Compound, Symmetry, Theory, Remark, Result
K3Hg2ZnF9, P-3m1, r2SCAN, -, computed least direct gap 2.18 eV; computed band gap with spin-orbit coupling 1.70 eV
Cs2Np2ZrSe6, "C2/m, #12", r2SCAN+rVV10, -, quadrupole coupling size (Zr) 2.41 MHz; highest NQR line (Zr) 0.651 MHz
KAuSe5, "Ibam, #72", r2SCAN+rVV10, -, computed band gap 1.24 eV
HoNiAl, "P-62m, #189", r2SCAN, -, states at the Fermi level 0.76 per eV per atom
Ag5TeS6, "C2/m, #12", r2SCAN, elastically unstable, elastic constant (C46) -9.6 GPa
Rb4ClF3, "Cmmm, #65", r2SCAN+rVV10, -, "electrons per atom (filled shells, Rb 4p) 6.0; band centre from the valence band top (filled shells, Rb 4p) -7.92 eV; electrons per atom (filled shells, Cl 3p) 5.8; band centre from the valence band top (filled shells, Cl 3p) -0.33 eV; electrons per atom (filled shells, F 2p) 5.8; band centre from the valence band top (filled shells, F 2p) -0.65 eV"
Co2Al, Cmmm, r2SCAN, -, unscreened plasma energy of free electrons 5.34 eV; least unscreened plasma energy over polarisations 4.93 eV; lowest plasmon 17.91 eV; plasmonic quality −ε1/ε2 at 633 nm 0.44; sunlight absorbed by an opaque piece 40 %; daylight through a 10 nm film 32 %
V2RhIr, "Cmmm, #65", r2SCAN, -, elastic constant (C11) 412 GPa; elastic constant (C12) 199 GPa; elastic constant (C13) 201 GPa; elastic constant (C22) 352 GPa; elastic constant (C23) 188 GPa; elastic constant (C33) 339 GPa